Simulation summary

[r2SCAN] Cu3VSe2S2 in Cmm2, +2.4% biaxial strain in the (010) plane: electron band mass = 1.68 m0
[r2SCAN] tetragonal KYSn2O6 in P4/mmm: electron band mass = 0.25 m0